Relaxed structures from a DFT study of these cases:
- a 3-atom Pd cluster on bare CoSi2(111), ending in a Si-Co-Si trilayer
- a 4-atom Pd cluster on bare CoSi2(111), ending in a Si-Co-Si trilayer
- a 5-atom Pd cluster on bare CoSi2(111), ending in a Si-Co-Si trilayer
- a 6-atom Pd cluster on bare CoSi2(111), ending in a Si-Co-Si trilayer

They can include metastable forms and reference structures, such as a clean host or a free molecule. Learned potentials proposed many of the starting structures, and made any amorphous part.

A slab (Co27Pd6Si54), relaxed in RPBE with the first 27 atoms held:
87
Lattice="11.2586 0 0 -5.6293 9.7502 0 0 0 26.1" pbc="T T F"
Si 0 0 2
Si 3.753 0 2
Si 7.506 0 2
Si -1.876 3.25 2
Si 1.876 3.25 2
Si 5.629 3.25 2
Si -3.753 6.5 2
Si 0 6.5 2
Si 3.753 6.5 2
Co 0 2.167 2.766
Co 3.753 2.167 2.766
Co 7.506 2.167 2.766
Co -1.876 5.417 2.766
Co 1.876 5.417 2.766
Co 5.629 5.417 2.766
Co -3.753 8.667 2.766
Co 0 8.667 2.766
Co 3.753 8.667 2.766
Si 1.876 1.083 3.532
Si 5.629 1.083 3.532
Si 9.382 1.083 3.532
Si 0 4.333 3.532
Si 3.753 4.333 3.532
Si 7.506 4.333 3.532
Si -1.876 7.584 3.532
Si 1.876 7.584 3.532
Si 5.629 7.584 3.532
Si -0.008 2.168 5.061
Si 3.756 2.165 5.054
Si 7.512 2.164 5.057
Si -1.876 5.416 5.068
Si 1.871 5.423 5.061
Si 5.622 5.415 5.061
Si -3.755 8.674 5.061
Si 0.005 8.663 5.057
Si 3.755 8.666 5.066
Co 1.877 1.097 5.912
Co 5.634 1.08 5.899
Co 9.381 1.085 5.937
Co 0.003 4.332 5.949
Co 3.741 4.326 5.912
Co 7.5 4.33 5.931
Co -1.876 7.59 5.931
Co 1.874 7.584 5.937
Co 5.639 7.578 5.932
Si 3.753 0.009 6.768
Si 5.621 3.245 6.768
Si 9.378 3.249 6.787
Si 1.872 3.253 6.8
Si -3.747 6.497 6.776
Si -0.001 6.504 6.787
Si 3.757 6.502 6.772
Si 1.882 9.747 6.783
Si 5.63 9.746 6.772
Si 1.886 1.096 8.198
Si 5.623 1.087 8.172
Si 3.747 4.319 8.198
Si 9.386 1.066 8.276
Si 0.016 4.324 8.288
Si 7.483 4.318 8.257
Si -1.874 7.611 8.257
Si 1.893 7.589 8.276
Si 5.629 7.583 8.271
Co 0.042 0.004 9.124
Co 7.467 0.022 9.146
Co 3.767 0.063 9.132
Co 5.582 3.206 9.132
Co 9.371 3.257 9.136
Co -3.732 6.488 9.126
Co -0.012 6.506 9.136
Co 3.77 6.461 9.123
Co 1.89 3.242 9.204
Si -1.862 5.408 9.773
Si 3.756 8.665 9.763
Si -0.095 2.188 9.877
Si 1.811 5.489 9.876
Si 5.709 5.49 9.933
Si -3.776 8.561 9.933
Si 7.619 2.196 9.959
Si 0.031 8.554 9.958
Si 3.718 2.186 10.056
Pd 1.75 1.034 10.932
Pd 5.73 1.025 10.913
Pd 3.732 4.468 10.932
Pd 6.531 3.795 11.495
Pd -1.898 8.696 11.495
Pd 3.794 2.143 12.389
